Simulation summary

Q: What does r2SCAN+U give for Cu₄O(AsO₄)₂ (#2)?
A: The net spin moment is 0.00 μ_B/atom.

Task: estimate the r2SCAN+U result for AgMnF4 (I41md).
Answer: net spin moment 0.67 μ_B/atom

Task: estimate the r2SCAN+U result for KMn₂O₄ (#2).
Answer: net spin moment 0.00 μ_B/atom

Task: estimate the r2SCAN meta-GGA result for La2Zn2Ge (C2/m).
Answer: net spin moment 0.18 μ_B/atom

Task: estimate the r2SCAN+U+rVV10 result for NaV₃Cl₈ (#166).
Answer: net spin moment 0.67 μ_B/atom

Q: What does r2SCAN meta-GGA give for CeMn₂Al₁₀ (#63)?
A: The net spin moment is 0.00 μ_B/atom.

Q: What does r2SCAN meta-GGA give for La₂CuIrO₆ (#12)?
A: The net spin moment is 0.00 μ_B/atom.

Task: estimate the r2SCAN meta-GGA result for EuCu₄P₃ (#123).
Answer: net spin moment 0.83 μ_B/atom

Q: What does r2SCAN meta-GGA give for CrAg₂Au₈ (#2)?
A: The net spin moment is 0.00 μ_B/atom.

Q: What does r2SCAN meta-GGA give for TiMn6Ge6 (P6/mmm)?
A: The net spin moment is 1.00 μ_B/atom.

Q: What does r2SCAN meta-GGA give for Rb2LiGdF6 (Fm-3m)?
A: The net spin moment is 0.70 μ_B/atom.

Task: estimate the r2SCAN+rVV10 result for Rb3LiPu2S6 (C2/m).
Answer: net spin moment 0.67 μ_B/atom

Task: estimate the r2SCAN meta-GGA result for FeCo₃ (#139).
Answer: net spin moment 2.03 μ_B/atom

Task: estimate the r2SCAN+U result for Mn₃Sn(PO₄)₆ (#1).
Answer: net spin moment 0.00 μ_B/atom

Q: What does r2SCAN meta-GGA give for NbRuRhGa (#216)?
A: The net spin moment is 0.22 μ_B/atom.

Task: estimate the r2SCAN+U+rVV10 result for CrO(AsO₄) (#14).
Answer: net spin moment 0.14 μ_B/atom